According to transition-state theory on RPBE//r2SCAN+rVV10, the etch step (*O)SiCl3 + HF(g) → *OH + SiCl3F(g) (HF breaking the last Si-O back bond; once the site has reacted with 2 HCl) on α-cristobalite SiO2(101) with 4.9 single silanols per nm² (1.63 nm² cell) (remark: r2SCAN+rVV10 missed its lab check on barriers) has a log10 of the rate of crossing the barrier in s⁻¹ (from the gas at 1 Torr, per free site, 25 °C) of -21.4, a log10 of the rate of crossing the barrier in s⁻¹ (from the gas at 1 Torr, per free site, 250 °C) of -11.3, a log10 of the rate of crossing the barrier in s⁻¹ (from the gas at 1 Torr, per free site, 600 °C) of -5.8 and a log10 of the rate constant of crossing the barrier in s⁻¹ (from the adsorbed state, 25 °C) of -13.6.
At the transition-state theory on HSE06-D3(BJ)//r2SCAN+rVV10 with a ωB97M-V cluster correction level, the etch step (*Si)(*SiH)2Si(NH2) + H2O(g) → (*Si)(*SiH)Si(NH2)(OH) + *SiH2 (H2O breaking the Si-Si chain bond) on Si(110), with one H on each top Si atom (1.25 nm² cell) (remark: r2SCAN+rVV10 missed its lab check on barriers) shows a log10 of the rate of crossing the barrier in s⁻¹ (from the gas at 1 Torr, per free site, 25 °C) of -33.3, a log10 of the rate of crossing the barrier in s⁻¹ (from the gas at 1 Torr, per free site, 250 °C) of -18.3, a log10 of the rate of crossing the barrier in s⁻¹ (from the gas at 1 Torr, per free site, 600 °C) of -10.1, a log10 of the rate constant of crossing the barrier in s⁻¹ (from the adsorbed state, 25 °C) of -27.7 and a log10 of the rate constant of crossing the barrier in s⁻¹ (from the adsorbed state, 250 °C) of -11.3.
At the transition-state theory on HSE06-D3(BJ)//r2SCAN+rVV10 level, the etch step (*Ge)GeF3 + HF(g) → *GeH + GeF4(g) (HF breaking the last Ge-Ge back bond; once the site has reacted with 2 F2) on F-covered Ge(110) with one adatom bound to each topmost Ge (1.36 nm² supercell) (remark: r2SCAN+rVV10 missed its lab check on barriers) shows a log10 of the rate of crossing the barrier in s⁻¹ (from the gas at 1 Torr, per free site, 25 °C) of -30.2, a log10 of the rate of crossing the barrier in s⁻¹ (from the gas at 1 Torr, per free site, 250 °C) of -16.0, a log10 of the rate of crossing the barrier in s⁻¹ (from the gas at 1 Torr, per free site, 600 °C) of -8.4, a log10 of the rate constant of crossing the barrier in s⁻¹ (from the adsorbed state, 25 °C) of -23.7 and a log10 of the rate constant of crossing the barrier in s⁻¹ (from the adsorbed state, 250 °C) of -8.5.